First-principles data

According to HSE06 + SOC, AlP0.25Sb0.75/GaAs0.125Sb0.875 on GaSb(001) (remark: the electron barrier from the first layer into the second and hole barrier from the first layer into the second missed their lab checks) has a conduction band offset ΔE$_c$ (positive if lower in AlP$_{0.25}$Sb$_{0.75}$) of -0.325 eV.
According to HSE06 + SOC, the junction between In$_x$Ga$_{1-x}$N (x = 0.1875) and In$_{0.25}$Al$_{0.5}$Ga$_{0.25}$N on a (0001) In$_{0.1875}$Ga$_{0.8125}$N substrate (remark: the electron barrier from the first layer into the second missed its lab check) has a conduction band offset ΔE$_c$ (positive if lower in In$_{0.1875}$Ga$_{0.8125}$N) of 0.340 eV.
According to HSE06 + SOC, the junction between In$_{0.0625}$Ga$_{0.9375}$P$_{0.3125}$Sb$_{0.6875}$ and Hg$_{0.1875}$Zn$_{0.8125}$Se$_{0.625}$Te$_{0.375}$ on a (110) InP substrate (remark: this method failed a lab check: barrier for electrons) has a conduction band offset ΔE$_c$ (positive if lower in In$_{0.0625}$Ga$_{0.9375}$P$_{0.3125}$Sb$_{0.6875}$) of -0.353 eV.
According to HSE06 + SOC, In0.5625Al0.4375P/InP on InP(001) has a conduction band offset ΔE$_c$ (positive if lower in In$_{0.5625}$Al$_{0.4375}$P) of -0.473 eV.